DFT results

Compound & Space group & Functional & Remark & ΔH$_f$ [eV atom⁻¹] \\
\hline
AuSn$_3$Ag$_{12}$ & Fmm2, No. 42 & AM05 & doubtful: it includes the strain energy of another functional's geometry & -0.04 \\
Au$_3$K$_2$CsC$_6$ & C2/m, No. 12 & vdW-DF & doubtful: it includes the strain energy of another functional's geometry & 0.01 \\